We ran GGA-PBEsol on HfCo2Ag in P4/mmm and found that its polycrystalline P-wave velocity is 5.055 km/s, its aggregate shear-wave velocity V$_S$ is 2.764 km/s and its θ$_D$ from the mean sound velocity is 382.8 K. When Al1 Mn1 in Pm$\bar{3}$m (-1% isotropic strain within the (111) plane) is calculated with r²SCAN+SOC, the net magnetization is 1.6 μB per atom. We ran optB86b-vdW on Al1 Ga1 Hg1 S1 Se1 Te2 in P1 (remark: doubtful: it includes the strain energy of another functional's geometry) and found that its alloy formation enthalpy from the P1 parent compounds HgGaAlS$_3$Se and HgGaAlTe$_3$Se is 11.90 meV/atom. When Cu2 Hg1 S1 Se1 Sn1 Te2 in Cm is calculated with PBEsol+D3 (remark: doubtful: it includes the strain energy of another functional's geometry), the formation energy is -0.2 eV per atom. When TaRuIrCo in Pmmm is calculated with r²SCAN, the density of states within about 0.2 eV of the Fermi energy is 0.790 states/eV per atom and the mean magnitude of the group velocity on the Fermi surface is 4.074 10⁵ m/s. When double perovskite MgLa$_2$GeO$_6$ is calculated with r²SCAN+D3(BJ), the calculated bandgap is 4.9 eV. When Ta4Ti3 in P6/mmm is calculated with GGA-PBEsol, the cell volume per atom is 17 Å3/atom. We ran PBEsol+DMFT on Ca1 Co2 Zr2 in I4/mmm and found that its calculated bandgap is 0.0 eV. We ran r²SCAN on Cd1 Pb2 Sn1 Te4 in R3m and found that its cell volume per atom is 32 Å3/atom. We ran GGA-PBEsol on Ba2 Cd1 O6 Se1 in Fm$\bar{3}$m and found that its formation energy is -1.8 eV per atom. When Se2 Sn1 Sr1 in Cm is calculated with HSEsol, the calculated smallest direct gap is 0.759 eV. When In3 La1 Ni1 in I$\bar{4}$m2 is calculated with r²SCAN, the softest optical mode frequency at q = 0 (negative if unstable) is -34.53 1/cm. When Au1 Cr1 Pd4 in Pmmm is calculated with r²SCAN, the density of states within about 0.4 eV of the Fermi energy is 0.950 states/eV per atom, the spin polarization P close to the Fermi level is 39.98 %, the highest Gamma-point phonon wavenumber of the calculated cell is 247.6 1/cm and the maximum local spin moment is 3.397 Bohr magnetons. When Br1 Cd3 I2 P1 in Pm (lattice fixed to that of Cd$_3$PClI$_2$) is calculated with r²SCAN (remark: without LO-TO splitting), the highest optical phonon frequency at Γ is 349 1/cm. We ran r²SCAN+rVV10 on SbP3 in R32 (on the lattice of AsP3) and found that its density of states within about 0.2 eV of the Fermi energy is 0.398 states/eV per atom and its mean magnitude of the group velocity on the Fermi surface is 4.577 10⁵ m/s. We ran evGW0@r²SCAN on Bi2In2S5O in P1 and found that its calculated bandgap is 2.0 eV. We ran r²SCAN on Au1 Cu1 Pd8 in Cmmm and found that its mass per unit volume is 12.42 g/cm³, its average nearest-neighbour interatomic distance is 2.737 Å, its lattice constant a is 3.875 Å, its b lattice parameter is 19.85 Å, its lattice constant c is 3.866 Å and its average distance between Cu and its 12 nearest neighbours is 2.751 Å. When Cs1 Li1 O1 in P4/nmm is calculated with GGA-PBEsol, the mass per unit volume is 4.810 g/cm³, the average nearest-neighbour interatomic distance is 2.327 Å, the lattice constant a is 3.553 Å, the lattice constant c is 8.523 Å and the mean Cs-site bond distance (CN = 8) is 2.973 Å. We ran GGA-PBEsol on Ge1 Mg1 N2 in R3m and found that its G$_{VRH}$ is 69.65 GPa, its Young's modulus (Voigt–Reuss–Hill average) is 178.9 GPa, its elastic constant C$_{11}$ is 260.3 GPa, its elastic constant C$_{12}$ is 93.20 GPa and its elastic constant C$_{13}$ is 58.98 GPa. We ran r²SCAN on SrPdSi3 in I4mm and found that its intrinsic resistivity at 300 K is 22 μΩ·cm. When Bi1 Br3 Cl3 Cs1 Hg1 in P1 is calculated with MACE-MPA-0 (machine-learned potential), the formation energy is -1.2 eV per atom. We ran r²SCAN on K1 Li1 S1 Se4 in I$\bar{4}$ (remark: without LO-TO splitting) and found that its highest optical phonon frequency at Γ is 416 1/cm. We ran PET-MAD-S 1.6 (machine-learned potential) on Mg5 S1 Se2 Te2 in Cm and found that its cell volume per atom is 28 Å3/atom. When tetragonal AgInS$_2$ is calculated with TM, the formation energy is -0.4 eV per atom. We ran r²SCAN on Ge2Sn3 in Imma and found that its cell volume per atom is 30 Å3/atom. We ran HSE on Al2 Mo2 Rh1 Ru3 in Amm2 and found that its density of states within about 0.2 eV of the Fermi energy is 0.371 states/eV per atom. We ran PET-MAD-S 1.6 (machine-learned potential) on In3AlSbPAs2 in Cm and found that its bulk modulus B$_0$ is 57 GPa. When Mo1 O6 V3 in R3 is calculated with PET-OMat-S (machine-learned potential), the softest optical mode frequency at q = 0 (negative if unstable) is 196.9 1/cm. We ran GGA-PBEsol on HfPt5 in Cmmm and found that its θ$_D$ from the mean sound velocity is 290.7 K. We ran GGA-PBEsol on Mg4 S2 Se3 Zn1 in Imm2 (-0.75% isotropic strain within the (001) plane) (remark: without LO-TO splitting) and found that its highest optical phonon frequency at Γ is 365 1/cm. We ran PET-OMAD-S (machine-learned potential) on Al5 As2 P2 Sb1 in Imm2 (remark: without LO-TO splitting) and found that its highest optical phonon frequency at Γ is 419 1/cm. When Ga1 N2 Sc1 in R3m is calculated with GGA-PBEsol (remark: without LO-TO splitting), the highest optical phonon frequency at Γ is 688 1/cm.